First-principles data

At the SCAN+rVV10 level, the (100) surface of BaGaAl in P4/nmm (8.9 Å film) (remark: doubtful: it includes the strain energy of another functional's geometry) shows an E_surf of 0.87 J/m^2. According to MACE-MPA-0 (machine-learned potential), Hf2AsP(10-10) surface in R-3m (t_film = 5.3 Å) has an E_surf of 1.69 J/m^2.